With HSE06, we obtain for an oxygen divacancy (V<sub>O</sub>–V<sub>O</sub>) in zinc monoxide (charge +1, spin 1/2, about C1 symmetry, nucleus: Zn with 3 O at 1.93 Å, 3.3 Å from the atom with the most spin) (remark: this charge is never the stable one) an eQV_zz/h (⁶⁷Zn) of 44.8 MHz, a quadrupolar asymmetry parameter η<sub>Q</sub> of 0.02, a spin-up minus spin-down electron count in the atom's Voronoi cell of 0.161 electrons, a s-projected spin magnetization within the atom's PAW sphere of 0.016 electrons, a site-projected net spin of p character (PAW sphere) of 0.025 electrons and a d-orbital spin population in the atom's PAW sphere of 0.007 electrons.
Calculations on a gallium–oxygen divacancy (V<sub>Ga</sub>–V<sub>O</sub>) in monoclinic indium gallium zinc oxide in P2/m (Ga and Zn ordered in rows, charge 0, spin 1/2, on the O site with 2 Ga and 2 Zn at a mean 1.99 Å, about C1 symmetry, nucleus: Zn with 4 O at 1.91 to 2.00 Å, 2.34 Å from the atom with the most spin) with HSE06 yield an eQV_zz/h (⁶⁷Zn) of -14.4 MHz, a quadrupolar asymmetry parameter η<sub>Q</sub> of 0.54, a spin-up minus spin-down electron count in the atom's Voronoi cell of 0.014 electrons, a s-projected spin magnetization within the atom's PAW sphere of -0.006 electrons, a site-projected net spin of p character (PAW sphere) of -0.005 electrons and a d-orbital spin population in the atom's PAW sphere of 0.025 electrons.